Compound, Case, Theory, Remark, Result
CHOH on O-precovered Ru(0001) (3.9 O/nm²), 1.02 nm² of surface per periodic cell, RPBE//rev-vdW-DF2, the same calculation in rev-vdW-DF2 missed its lab check on clean surfaces, "formation energy (against CH4(g), H2O(g) and H2(g)) 2.01 eV"
a Si vacancy near the interface of SiO2 on Si0.75Ge0.25(001) strained to Si, "3.3 Å into the Si0.75Ge0.25 from interface 2, at a site bonded to 1 Ge + 3 Si", HSE06, one site in one model; the defect moves or rebonds away from this site, "net spin moment (charge state -1) 1 μB; shortest distance across the vacancy, Si-Si (charge state -1) 2.35 Å; largest Hirshfeld spin of one atom, on Si (charge state -1) 0.34 μB"
gas-phase reaction Sn(OEt)4 → Sn(OH)(OEt)3 + C2H4, -, transition-state theory on ωB97M(2)//PBE0-D3(BJ), not checked against measurements, log10 of the high-pressure rate constant in s⁻¹ (200 °C) -14.0; log10 of the high-pressure rate constant in s⁻¹ (300 °C) -9.0; log10 of the high-pressure rate constant in s⁻¹ (400 °C) -5.5
wurtzite AlN, "arsenic interstitial, lowest-energy structure on the migration pathway", r2SCAN, a rival form or path lies close; not checked against measurements, "lowest principal value of the elastic dipole (positive if it expands the crystal) (charge -1, Fermi level at the valence band top) 23.6 eV; middle principal value of the elastic dipole (positive if it expands the crystal) (charge -1, Fermi level at the valence band top) 33.6 eV; highest principal value of the elastic dipole (positive if it expands the crystal) (charge -1, Fermi level at the valence band top) 38.6 eV"
In2O3 in the amorphous phase, "O atom (bonded to 4 In at 2.05 to 2.42 Å), non-defective cell, melt-quench realization 1", r2SCAN, such values missed their lab check; a learned potential made the glass, quadrupole coupling C_Q of ¹⁷O 1.58 MHz; field-gradient asymmetry η 0.86
the reaction C2H5* → CH3CH* + H* on Si-terminated NbSi2(10-12), -, RPBE//rev-vdW-DF2, not checked against measurements, reaction energy (each species adsorbed separately) 0.29 eV
free-standing (0001) film of 5 cation layers cut from layered hexagonal (P63/mmc) ZnO, "clean slab, indexed to a 3.4 × 3.4 × 4.4 Å bulk cell", r2SCAN+rVV10, not checked against measurements, "spacing between cation layers 1 and 2 (counted from the surface, mean of both faces) 2.175 Å; spacing between cation layers 2 and 3 (counted from the surface, mean of both faces) 2.231 Å"
one excess Mo atom in hydrogenated a-Si with 10% H, mean of per-cell minimum-energy sites, PBEsol on r2SCAN geometries, not checked against measurements; a learned potential made the glass; this method may prefer other sites; charge or spin leaves the guest in some cells, transition level above valence band (+2/+1) 0.27 eV
tetragonal (P42/nmc) Hf0.5Zr0.5O2 with Er on 6.25% of the cation sites and compensating vacancies on 1.56% of the O sites, "clamped to the polar phase's (001) plane at 0% biaxial strain, in its own lowest orientation, one quasi-random Hf15Zr15Er2O63 cell", LDA, "the same calculation in r2SCAN+rVV10 missed its lab check; the tetragonal cell is distorted, and is tetragonal only on average; linear only in small fields", "mean static permittivity (at fixed strain) 35.8; static permittivity normal to the film (at fixed strain, with its fourfold axis in the film's plane) 39.8; lowest principal static permittivity (at fixed strain) 21.9; middle principal static permittivity (at fixed strain) 36.7; highest principal static permittivity (at fixed strain) 49.0"
TiO2 in the rutile structure, "(100) film at +3% biaxial strain, space group Pnn2, the ideal rutile cell's axes, single domain at 0 K and fixed strain", LDA, "the same calculation in r2SCAN+rVV10 missed its lab check; the cell is polar, so this may be a frozen ferroelectric's response; undoped rutile TiO2 comes out much too soft", mean static permittivity 184; static permittivity normal to the film 130; static permittivity along a 130; static permittivity along b 243; static permittivity along c 180
Hf0.5Zr0.5O2 (polar orthorhombic Pca2₁) doped with Sc on 6.25% of the cation sublattice and charge-balanced by vacancies on 1.56% of O sites, "ε = +1% (biaxial), (001) film, Hf15Zr15Sc2O63 SQS supercell, uniform P reversal, oxygen moving across the cation planes via a Pbcm structure", r2SCAN, not checked against measurements, "switching barrier 165.8 meV per formula unit; energy of the reversed state relative to the start, with the dopants left in place 2.7 meV per formula unit; spontaneous polarization (half the charge switched along c) 69.2 μC/cm²"
Ni(iPr-amd)2 adsorbed on Ni/Si-terminated NiSi(111) precovered with 2.6 H per nm², "1.54 nm² cell, iPr-amd: N,N'-diisopropylacetamidinate", rev-vdW-DF2, "the surface itself rearranges; the layer rearranges into a higher form than its reference, and a lower one may exist", shortest bond from adsorbate Ni to surface Si 2.23 Å; shortest bond from adsorbate Ni to surface Ni 2.66 Å; shortest bond from adsorbate N to surface Ni 2.04 Å; shortest bond from adsorbate N to surface Si 1.82 Å; longest C-C bond length within the adsorbate 1.54 Å; longest Ni-N bond length within the adsorbate 2.06 Å